compound	symmetry	case	lab value	functional	remark	result
(100) GeO₄Si surface	Cmmm, orthorhombic	12.1 Å film	-	r2SCAN	doubtful: it includes the strain energy of another functional's geometry	surface energy per unit area 1.36 J/m²
(112̄0) AsBr₂KSn₂ surface	P6̄m2, hexagonal	8.3 Å film	-	r2SCAN	-	surface energy per unit area 0.22 J/m²
Mn2NiAuSb2	R3m	neutral Mn vacancy (4-fold site), 24-atom cell	-	r2SCAN	-	N(E) within ~0.4 eV of EF 0.275 states/eV per atom; DOS spin polarization near EF 43.53 %; total spin moment per cell 29.73 μB; highest spin magnetic moment among all atomic sites 4.036 μB
(110) GeLaPt surface	I4₁md, tetragonal	6.1 Å film	-	r2SCAN	-	vacuum work function 3.56 eV
N₂WZr	P6̄, hexagonal	-	-	PBEsol	-	mean atomic volume 11.7 Å³/atom
AlAs₃GaIn	P3m1, trigonal	Si on the Ga site, 1 in 4	-	r2SCAN	-	lattice constant a 4.125 Å; c 10.05 Å; average nearest-neighbor distance at the 4-coordinate dopant site 2.433 Å; relative variation of the volume per atom 0.324 %
FeNi₄Pt	P3m1, trigonal	-	-	PBEsol	-	formation enthalpy 0.05 eV/atom
FeRh2Sb	I4/mmm	-	-	PBE	-	mean atomic volume 15.1 Å³/atom
CaCdMgO₃	C2/m, monoclinic	-	-	PBEsol	-	bulk elastic modulus 107 GPa
alpha-quartz SiO2	P3121	(0001) surface, 5.4 Å film	SiO2 (quartz, P3121): mean surface energy 0.78 J/m² (powder)	PBEsol	-	surface energy per unit area 2.37 J/m²
(001) Ba₅P₄ surface	Pnma, orthorhombic	8.4 Å film	-	PBEsol	-	surface energy per unit area 0.43 J/m²
SnGeHf2O6	-	sheet	-	PBEsol	doubtful: the cell and its end members may not have kept one structure	mixing energy relative to isostructural SnHfO₃ and GeHfO₃ sheets -0.608 meV atom⁻¹
CoNiPd₆	P4/mmm, tetragonal	-	-	SevenNet-l3i5 (machine-learned potential)	-	mean atomic volume 14.6 Å³/atom
GeGa2Sb2Te7	P3m1	neutral Te vacancy (site 1 of 7), 36-atom cell	-	rVV10	doubtful: the average over energy may be far from the value at the Fermi level itself, and can even change the other way	N(E) within ~0.4 eV of EF 0.412 states/eV per atom
(100) HfO₄Sn surface	Cmmm, orthorhombic	13.4 Å film	-	PBE	-	IP 7.50 eV
CuInS2	P3m1	(11-20) surface, 3.9 Å film	CuInS2 (I-42d): ionisation energy 5.05 eV	PBE	-	IP 5.16 eV
V	Im3̄m, cubic	substitutional Ta dopant, 1 in 32	-	PBE	-	lattice constant a 3.008 Å; average nearest-neighbor distance at the 8-coordinate dopant site 2.670 Å; relative variation of the volume per atom 1.178 %
zinc-blende GaP	F-43m	Si substituting for Ga, 1 in 16	-	PBE	-	lattice constant a 5.496 Å; average nearest-neighbor distance at the 4-coordinate dopant site 2.300 Å; relative variation of the volume per atom -0.394 %
brucite H2MgO2	P-3m1	neutral H vacancy, 45-atom cell	-	r2SCAN+rVV10	-	average outward displacement of the defect's nearest neighbors 0.057 Å; maximum host-atom displacement 0.337 Å
WO2Br2	Pmma	sheet, 2 layers	-	PBE	-	EA 6.06 eV
(110) B1 SSc surface	-	3.6 Å film	-	PBEsol	-	N(E) within ~0.2 eV of EF 1.012 states/eV per atom
(112̄0) NaO₃Ta surface	R3c, rhombohedral	8.2 Å film	-	rev-vdW-DF2	-	IP 6.77 eV
Br₄Ti	P2/c, monoclinic	-	-	vdW-DF-cx	doubtful	CBM effective mass 2.80 m_e
(001) Ge₃NbSi₃Ta₂ surface	C2, monoclinic	6.7 Å film	-	PBEsol	-	average nearest-neighbor distance 2.607 Å; film thickness (nucleus to nucleus) 4.870 Å; smallest interatomic separation 2.558 Å
CrLi₃O₄	Pmn2₁, orthorhombic	neutral Li-on-Cr antisite defect, 32-atom cell	-	PBEsol	-	average outward displacement of the defect's nearest neighbors 0.201 Å; maximum host-atom displacement 0.823 Å
Al₂NbO₁₂Sr₄Ta	I4/mmm, tetragonal	-	-	SevenNet-0 (machine-learned potential)	-	mean atomic volume 12.4 Å³/atom
Li₂NbO₆Ta	R3, rhombohedral	Hg on the Li site (site 2 of 2), 1 in 8	-	PBE	-	substitution energy 5.89 eV
Ge₃Se₃SnTe	Pm, monoclinic	P on the Se site (next to 3 Ge), 8.33% P	-	rev-vdW-DF2	-	computed maximum bandgap in the neighbourhood of the Fermi energy 0.284 eV; computed energy gap between occupied and unoccupied states 0.000 eV
(110) Cs₂F₆Si surface	Fm3̄m, cubic	6.3 Å film	-	HSE06@PBE	-	computed Eg (direct) 8.536 eV
C₇Si₆Sn	R3m, rhombohedral	-	-	GFN1-xTB (tight binding)	-	bulk elastic modulus 201 GPa
B2 MgAu	Pm-3m	neutral Au-on-Mg antisite, 32-atom cell, Mg-rich	-	PBE	-	ΔEf 2.06 eV
(001) HT-clinoenstatite MgO₃Si surface	-	7.4 Å film	bulk MgO3Si (enstatite, Pbca): band gap 8.8 eV (300 K, normal-incidence specular reflectance)	HSE06@PBE	-	computed energy band gap 4.93 eV